SrReGe in P4/nmm by GAM → lowest optical phonon at the zone centre (negative if imaginary) -86.23 cm⁻¹
MoFeIr2 in I-4m2 by HSE06 → density of states within about 0.2 eV of the Fermi level 0.544 states/eV per atom, mean Fermi velocity 4.649 10⁵ m/s